DFT results

TaWMo2P4 in Cm
functional: SevenNet-0 (machine-learned potential)
enthalpy of formation: -0.66 eV/atom